First-principles data

Formula & System & Theory & Remark & net spin within the atom's Voronoi cell [electrons] \\
\hline
Si & Nb interstitial (Nb$_{i}$), charge +2, spin 3/2, about Td symmetry, nucleus: Si with 4 Si at 2.35 to 2.44 Å and 1 Nb at 2.79 Å, 2.79 Å from the atom with the most spin, mean of 6 alike & PBEsol on HSE06 geometries & sensitive to the k-mesh & 0.093 \\